Compound & Theory & Calculated smallest direct band-gap energy E_g,dir [eV] \\
\hline
tetragonal cesium azide & HSE06 & 5.44 \\